{"formula": "interstitial H in amorphous InGaZnO4 of low density (5.53 g/cm³)", "case": "168-atom sample no. 5, Fermi level at the conduction band minimum, against ½H2", "xc": "HISS", "remark": "a learned potential made the glass; not checked against measurements", "formation energy at the most stable site in charge state +1 [eV]": -1.05, "formation energy E_f at the most favorable site for charge -1, with the -1 state restricted to the hydride [eV]": -0.30}